First-principles data

an extra Ir atom in borosilicate glass with four B to 15 Si (charge -1, mean over cells' lowest sites) was studied in r2SCAN meta-GGA (remark: the glass is a bond-switching model), where its Bader charge of Ir equals -0.56 e and its total spin moment M_tot equals 0.0 Bohr magnetons. Within r2SCAN meta-GGA, iridium interstitial in amorphous Al2SiO5 (charge +1, mean over cells) (remark: a learned potential made the glass) is found to have a Bader atomic charge of Ir at the migration starting point of 0.32 e, a M_tot at the migration IS of 0.0 Bohr magnetons, a d_NN(Ir) in the initial state of migration of 2.06 Å and a distortion energy of the amorphous matrix in the initial state of migration of 2.97 eV. An Ir atom occupying a Si lattice site in Mo3Si in #223 was studied in r2SCAN meta-GGA, where its Bader charge on Ir equals -1.42 e, its Ir magnetic moment equals 0 Bohr magnetons, its trace of the relaxation volume tensor equals 3.7 Å³ and its shortest Ir-Mo interatomic distance equals 2.76 Å. one extra Ir atom in a BPSG network with three B and two P to every 14 Si (charge -1, mean over cells' lowest sites) was studied in r2SCAN meta-GGA (remark: the glass is a bond-switching model), where its Bader charge of Ir equals -0.32 e and its total spin moment M_tot equals 0.0 Bohr magnetons.